First-principles data

1. In₇P₂As₂Sb₃ (No. 119): r2SCAN unit-cell parameter a 4.415 Å, c 43.71 Å